Q: What does RPA+rSE@PBEsol//r2SCAN+rVV10 give for AlMe2Cl adsorbed on hydroxylated wurtzite ZnO(10-10), with 3.0 terminal OH, 3.0 bridging OH and 3.0 H2O per nm² (coverage 0.75 per nm², intact) (remark: not checked against measurements; counts from the monomer, though the vapour can be largely dimers; a bond of the surface opens)?
A: The binding energy to the surface (negative if bound) is -1.92 eV.

Q: What does RPBE//rev-vdW-DF2 give for the reaction RuCp2(g) → Ru(s) + 5 C2H2(g) (remark: this method missed its lab check, putting depositions too far uphill)?
A: The reaction energy (electronic) is 9.69 eV, the Gibbs free energy of reaction at 200 °C and 1 bar partial pressure of each gas is 5.86 eV, the Gibbs free energy of reaction at 300 °C and 1 bar partial pressure of each gas is 5.15 eV and the Gibbs free energy of reaction at 400 °C and 1 bar partial pressure of each gas is 4.44 eV.

Q: What does r2SCAN meta-GGA give for the complex formed by B at the Ga position and B at the Ga position in wurtzite GaN (P6₃mc, #186) (ground-state configuration in each charge state) (remark: not checked against measurements)?
A: The relaxation volume at charge +1, Fermi level at the top of the valence band is -18.8 Å^3, the relaxation volume at charge +1, Fermi level at the bottom of the conduction band is -13.1 Å^3, the sensitivity of the defect formation energy to biaxial tensile strain in the (001) plane, charge state +1, electron chemical potential at the VBM is 269 meV/%, the strain derivative of the defect formation energy for uniaxial stress along [100] (tensile strain positive), charge state +1, E_F at the VBM, minimum over defect orientations is 31 meV/% and the upper limit over orientations of the formation energy vs. tensile strain slope, uniaxial stress along [100], charge +1, Fermi energy at the valence band edge is 160 meV/%.

Task: estimate the r2SCAN+rVV10 result for the reaction Si-H* + HfCp(NMe2)3 → Si-NMe2* + HfH(C5H5)(NMe2)2 (ligand's swap with surface hydrogen) on silicon (100)-(2×1) surface, dimer dangling bonds each saturated by one H (1.18 nm² simulation cell).
Answer: new Si-N bond length in the product 1.73 Å